DFT results

[PBEsol on HSE06 geometries] α-quartz SiO2 (P3221), S on O's site next to interstitial O, charge -1, spin 1/2, about C1 symmetry, nucleus: S with 1 Si at 2.09 Å and 1 O at 2.40 Å, part of the defect and with the most spin (remark: this charge is never the stable one; the isotropic part lacks core polarization): isotropic ³³S hyperfine constant = 12.4 MHz, b(³³S) [A∥ = a + 2b] = 71.0 MHz